Simulation summary

Task: estimate the r2SCAN result for a Be_B center in titanium diboride (TiB2) (space group P6/mmm) (remark: not checked against measurements; may not be converged with the cell's size).
Answer: dissolution energy of Be with elemental bulk Be and B as reference states 1.31 eV

Q: What does TASK on r2SCAN geometries give for substitutionally Sb-doped MgZnO2 (Pmc21, 12.5% of Zn sites, 2.6×10²¹ cm⁻³) (ordered alloy host, neutral periodic dopants, undoped r2SCAN lattice kept, Wyckoff site symmetry m, no SOC) (remark: not checked against measurements; the host is distorted throughout the cell; another form is close in energy, and other methods may prefer it)?
A: The total moment μ_tot per dopant is 1 μB, the atom-resolved magnetic moment M(Sb) is 0.41 μB and the contribution of Sb's neighbours to the magnetic moment is 0.21 μB.

Q: What does r2SCAN give for an ordered alloy with Si on 1 of 8 Ga sites in gallium mononitride (GaN) (space group P6_3mc) (wurtzite phase, neutral Ga7SiN8 cell with P3m1 symmetry, under uniaxial tensile stress in the [0001] direction)?
A: The volume change at 12.5% tensile strain is 8.0 %, the volume change at 13.1% tensile strain is 8.5 %, the volume change at 13.8% tensile strain is 9.1 % and the volume change at 15% tensile strain is 10.4 %.

Task: estimate the LAK on r2SCAN geometries result for an In atom (neighbours O at 2.07, 2.15, 2.17 and 2.28 Å; H at 1.80 Å; nearest metal Ga at 2.95 Å; 1.8 Å from the defect) at an O vacancy holding one H (charge 0; as H on metal; the missing O was bonded to 1 In and 2 Ga; nearest metals Ga at 1.7 Å, In at 1.9 Å, Ga at 2.3 Å, Ga at 3.3 Å and In at 3.4 Å) in indium gallium oxide (amorphous, 1 In per 5 Ga) (remark: not checked against measurements; a learned potential made the glass; the isotropic part lacks core polarization; this form is never the stable one in HSE06).
Answer: ¹¹⁵In hyperfine tensor average (A_xx + A_yy + A_zz)/3 -384 MHz, smallest-magnitude eigenvalue of the In-115 hyperfine matrix -310 MHz, principal value of A(¹¹⁵In) with the second-largest magnitude -418 MHz and principal hyperfine parameter A_ii of ¹¹⁵In (largest in magnitude) -423 MHz

Task: estimate the r2SCAN result for an O atom (bonded to 2 Ga; 3.37 Å from the defect) at an O vacancy (charge 0; the missing O was bonded to 3 Ga; nearest metals Ga at 1.5 Å, Ga at 1.5 Å, Ga at 2.4 Å, Ga at 3.0 Å and Ga at 3.0 Å) in indium gallium oxide (amorphous, 1 In per 2 Ga) (remark: such values missed their lab check; a learned potential made the glass).
Answer: ¹⁷O quadrupolar coupling constant C_Q -6.72 MHz and η_Q 0.48

Task: estimate the rev-vdW-DF2 result for the reaction Ru(CH2CHCHCH2)(PhEt)* → Ru(CH2CHCHCH2)* + PhEt* on Ru(10-15) precovered with 11.8 H per nm² (1.69 nm² cell, PhEt: ethylbenzene).
Answer: Ru–C distance in the transition state, breaking bond 2.40 Å, ν‡ (magnitude of the imaginary frequency, fixed slab) 108 cm-1, q_Bader(ads) at the TS -0.34 e and ZPVE correction to the forward barrier height -0.02 eV

Q: What does PBEsol give for the band of the bend of OH bonded to Hf and Si (mixed with the Si-O stretch of O bonded to Hf and Si; 2 modes per cell) at the reacting site after the step O-HfI3* + NH3 → O-HfI2(NH2)* + HI (earlier: HfI4 binds at O-H and loses I as HI) on hydroxylated α-cristobalite SiO2(101) (single silanols, 4.9 OH/nm²) (1.6 nm² per periodic cell) (remark: not checked against measurements; another conformer than in r2SCAN+rVV10; the product may have lower forms; rough, from few k-points)?
A: The integrated IR absorption intensity per cell, summed over both in-plane polarisations is 420 km/mol.

Task: estimate the DD-PBE0 on HSE06 geometries result for Y on Sn's site in rutile SnO2 (space group P42/mnm) (charge 0, spin 1/2, about Cs symmetry, nucleus: Sn with 6 O at 2.03 to 2.08 Å, 4.96 Å from the atom with the most spin, mean of 2 alike) (remark: the isotropic part lacks core polarization).
Answer: isotropic ¹¹⁹Sn hyperfine coupling constant A_iso 12.3 MHz and A_dip(¹¹⁹Sn) (A∥ = A_iso + 2A_dip) -0.71 MHz